Computed values

When a C atom (in C4H10AlO2; bonded to H, O and 2 C) of the adsorbed product of the step O-AlMe(OiPr)* + H2O2 → O-Al(OMe)(OiPr)* + H2O (earlier: AlMe2(OiPr) monomer binds at O-H and loses Me as CH4) on hydroxylated (0001) surface of α-Al₂O₃ with a bridging OH density of 15.3 nm⁻² (adsorption density 0.73 nm⁻²) is calculated with PBEsol ΔSCF on r2SCAN+rVV10 geometries (remark: not checked against measurements; the product may have lower forms), the chemical shift of the C 1s binding energy against C with H, O and 2 C neighbours in a free dimethylaluminium isopropoxide (DMAI) molecule is -1.80 eV. When a C atom (in C6H5CoO; bonded to O and Co, and to Ti of the surface) of the adsorbed product of the step CoCp(CO)2 → Co(C5H5)(CO)* + CO* on pristine TiN(100) (adsorption density 0.86 nm⁻²) is calculated with PBEsol ΔSCF on r2SCAN+rVV10 geometries (remark: not checked against measurements; the product may have lower forms), the C 1s binding energy plus the adsorbate-free surface's work function, minus the 1s binding energy of C bonded to O and Co in gas-phase CoCp(CO)2 is -4.43 eV. We ran PBEsol ΔSCF on r2SCAN geometries on a N substitutional complexed with a Sn substitutional in carbon in Fd3̄m (charge -1, atom: C with 3 C at 1.48 to 1.54 Å and 1 Sn at 2.32 Å, 2.2 Å from the defect) (remark: such values missed their lab check; one k-point can split like atoms by about 0.3 eV) and found that its ΔBE(C 1s) vs. defect-free bulk is -3.56 eV. We ran PBEsol ΔSCF on r2SCAN+rVV10 geometries on a C atom (in C4F4; bonded to 2 C, and to Hf of the surface) of reacted hexafluorobutadiene (split into C4F4 (on Hf and O) and 2 × F (on Hf)) on clean m-HfO₂(001) (adsorption density 0.95 nm⁻²) (remark: not checked against measurements; the surface is metastable, as it has a lower form; other products may be lower; less sure, as electrons probably drifted into a level that the hole pulls down) and found that its C 1s BE shift referenced to C bonded to 2 C and F in gas-phase C₄F₆ is -3.97 eV. We ran HSE06 ΔSCF on r2SCAN+rVV10 geometries on a C atom (bonded to H and 2 O) of intact adsorbed HCOOH on pristine InP(110) (adsorption density 0.68 nm⁻²) (remark: not checked against measurements; less sure, as electrons probably drifted into a level that the hole pulls down) and found that its C 1s BE relative to that of C coordinated to H and 2 O in HCOOH vapor is -1.94 eV. When a C atom (bonded to 3 H and N; one of 4 alike) of intact adsorbed W(NtBu)2(NMe2)2 on clean (111) surface of iridium (adsorption density 0.63 nm⁻²) is calculated with RPBE ΔSCF on r2SCAN+rVV10 geometries (remark: not checked against measurements), the core-level C 1s binding-energy shift (relative to C bonded to 3 H and N in gaseous W(NtBu)2(NMe2)2, after adding the adsorbate-free surface's work function) is -0.54 eV. When a C atom (bonded to 3 H and C) of intact adsorbed EtOH on fluorinated anatase TiO₂(101) slab with F densities of 5.2 nm⁻² (terminal) and 5.2 nm⁻² (bridging) (adsorption density 0.86 nm⁻²) is calculated with r2SCAN ΔSCF on r2SCAN+rVV10 geometries (remark: not checked against measurements), the ΔBE C 1s (ref. C bonded to 3 H and C in gas-phase EtOH) is 0.49 eV, the initial-state part of the C 1s shift (relative to C bonded to 3 H and C in gaseous EtOH) is 1.69 eV and the final-state (screening) part of the C 1s shift (relative to C bonded to 3 H and C in gaseous EtOH) is -1.20 eV. We ran r2SCAN ΔSCF on r2SCAN+rVV10 geometries on a C atom (bonded to H and 2 C, and to Ta of the surface; C-C 1.45 to 1.46 Å, C-surface Ta 2.36 Å; one of 2 alike) of intact adsorbed CoCp2 on TaN(100) (cubic, clean, distorted) (adsorption density 0.65 nm⁻²) (remark: not checked against measurements; the thin slab distorts; the surface is metastable, as it has a lower form; partly dissociated, with a bond stretched by over 18%; the slab is probably too thin, so it may be 0.4 eV off) and found that its shift in C 1s core ionisation energy (binding energy plus adsorbate-free surface work function) relative to carbon attached to 4 H in CH₄ gas is -3.49 eV, its initial-state C 1s binding energy shift (vs. C bound to 4 H in gaseous CH₄, work function of the adsorbate-free surface added) is 0.37 eV and its final-state (FS) term of the C 1s CLS (ref. C bound to 4 H in CH₄ gas, adsorbate-free surface WF added) is -3.86 eV. When a C atom (in C6H17N2OZr; bonded to 2 H, N and C; one of 2 alike) of the adsorbed product of the step O-Zr(NEtMe)3* + H2O → O-Zr(NEtMe)2(OH)* + HNEtMe (earlier: Zr(NEtMe)4 binds at O-H and loses NEtMe as HNEtMe) on (0001) face of hexagonal-phase La₂O₃ after hydroxylation, with OH at an areal density of 10.0 nm⁻² (adsorption density 0.83 nm⁻²) is calculated with PBEsol ΔSCF on r2SCAN+rVV10 geometries (remark: not checked against measurements; one of several forms of this termination; the surface is metastable, as it has a lower form; the product may have lower forms; a little less sure, as it converged slowly), the C 1s binding energy shift relative to the C bonded to 2 H, N and C in Zr(NEtMe)4 vapor is -1.36 eV. We ran r2SCAN ΔSCF on As-site C complexed with an As-site vacancy in cubic aluminum arsenide (charge +2, atom: C with 4 Al at 1.95 to 2.05 Å, part of the defect) (remark: such values missed their lab check; one k-point can split like atoms by about 0.3 eV) and found that its C 1s core-level binding energy shift relative to substitutional C on the As site in charge state -1 is 0.99 eV, its initial-state term of ΔEB(C 1s) (reference: C on the As site, defect charge -1) is 0.99 eV and its final-state relaxation contribution to the C 1s BE shift (reference: C on the As sublattice at charge -1) is 0.00 eV. When a C atom (in a molecule with no bond to the surface; bonded to H, 2 C and Co; one of 5 alike) of intact adsorbed CoCp(CO)2 on (101) face of alpha-cristobalite SiO₂ carrying 4.9 hydroxyls per square nanometre as single silanols (adsorption density 0.61 nm⁻²) is calculated with r2SCAN ΔSCF on r2SCAN+rVV10 geometries (remark: not checked against measurements), the core-level C 1s binding-energy shift (relative to C bonded to H, 2 C and Co in gaseous CoCp(CO)2) is 0.05 eV and the initial-state part of the C 1s shift (relative to C bonded to H, 2 C and Co in gaseous CoCp(CO)2) is 0.71 eV. When a C atom (in CH2O; bonded to 2 H and O, and to Si of the surface) of reacted HCHO (inserted into a surface Si-Si bond) on OH- and H-passivated Si(100)-2×1 (one of each per dimer, OH lining one side of the row and H the other) (adsorption density 0.85 nm⁻²) is calculated with PBEsol ΔSCF on r2SCAN+rVV10 geometries (remark: not checked against measurements; the surface is metastable, as it has a lower form; other products may be lower), the C 1s core-electron binding energy shift (ΔCEBE) relative to C attached to 2 H and O in an isolated HCHO molecule is -4.43 eV. We ran r2SCAN ΔSCF on r2SCAN+rVV10 geometries on a C atom (in C5H7O2; bonded to 3 H and C; one of 2 alike) of reacted acetylacetone (enol) (split into C5H7O2 (on N and Si) and H (on N)) on bare (0001) β-Si₃N₄ (adsorption density 0.67 nm⁻²) (remark: not checked against measurements; the surface is metastable, as it has a lower form; other products may be lower) and found that its C 1s BE shift relative to the free Hacac molecule (C bonded to 3 H and C), 2-atom average is -0.96 eV, its initial-state part of the C 1s shift (relative to C bonded to 3 H and C in gaseous Hacac, a mean over 2 such atoms) is 0.23 eV and its final-state (screening) part of the C 1s shift (relative to C bonded to 3 H and C in gaseous Hacac, a mean over 2 such atoms) is -1.19 eV. When a C atom (in C4H9S; bonded to 2 H and 2 C; one of 2 alike) of reacted BuSH (split into C4H9S (on Zr) and H (on O)) on hydroxylated monoclinic ZrO2(-111), with 4.5 bridging OH per nm² (coverage 0.75 per nm²) is calculated with r2SCAN ΔSCF on r2SCAN+rVV10 geometries (remark: not checked against measurements; other products may be lower), the core-level C 1s binding-energy shift (relative to C bonded to 2 H and 2 C in gaseous BuSH, the lower in binding energy of 2 such) is -1.52 eV, the initial-state part of the C 1s shift (relative to C bonded to 2 H and 2 C in gaseous BuSH, the lower in binding energy of 2 such) is -0.26 eV and the final-state (screening) part of the C 1s shift (relative to C bonded to 2 H and 2 C in gaseous BuSH, the lower in binding energy of 2 such) is -1.26 eV. When a C atom (in C4H10AlO; bonded to H, O and 2 C) of the adsorbed product of the step O-H* + AlMe2(OiPr) → O-AlMe(OiPr)* + CH4 on hydroxylated wurtzite ZnO(101̄0) with 3.0 on-top OH, 3.0 μ-OH and 3.0 H₂O per square nanometre (adsorption density 0.75 nm⁻²) is calculated with r2SCAN ΔSCF on r2SCAN+rVV10 geometries (remark: not checked against measurements; the product may have lower forms), the chemical shift of the C 1s binding energy against C with H, O and 2 C neighbours in a free dimethylaluminium isopropoxide (DMAI) molecule is -0.95 eV, the initial-state part of the C 1s shift (relative to C bonded to H, O and 2 C in gaseous AlMe2(OiPr)) is 0.14 eV and the core-hole screening contribution to the C 1s shift relative to C bonded to H, O and 2 C in gaseous dimethylaluminium isopropoxide is -1.09 eV. We ran CCSD(T) with a fixed core hole on r2SCAN+rVV10 geometries on a C atom (bonded to 3 H and N; the higher in binding energy of 2 such) of gaseous N,N'-dimethylacetamidine (HMe-amd) (isolated molecule) and found that its EB(C 1s) − EB(C 1s of C bonded to 4 H in gas-phase CH₄) is 0.60 eV.